Task: estimate the r2SCAN+rVV10 result for antipolar orthorhombic (Pbca) Hf0.25Zr0.75O2 with Ge on 3.12% of the cation sites (stress-free, one quasi-random Zr24Hf7GeO64 cell).
Answer: effective coordination number of Ge 5.8, mean bond length of germanium atoms 1.956 angstrom, effective coordination number of Zr 6.8, mean bond length of zirconium atoms 2.147 angstrom, effective coordination number of Hf 6.8 and mean bond length of hafnium atoms 2.136 angstrom